Computed values

1. orthorhombic SrLa₃SbSe₄ in Pnma, orthorhombic: r2SCAN formation enthalpy -2.06 eV atom⁻¹
2. monoclinic HfTi₃O₅ in C2/m, monoclinic: r²SCAN+U formation enthalpy -2.94 eV atom⁻¹